DFT results

## FeLiBr4 (I-4, no. 82), lattice fixed to that of LiFeCl4
HSE06 results
remark: doubtful: it relaxed to a cell whose proportions differ from the given one's by over 8%
computed energy gap: 2.88 eV

## Pt2NiV (P4/mmm, no. 123)
r2SCAN results
computed energy gap: 0.00 eV